Simulation summary

We ran HSE06 on Mg at the Hf position (Mg_Hf) in monoclinic hafnium oxide (total spin moment of 2 μB in the +2 charge state and 1 μB in the +1 charge state) (remark: the same atoms are lower as another defect; such energies were too low in their lab check) and found that its vertical emission energy for recombination of a conduction band electron with the defect in charge state +2 is 4.33 eV.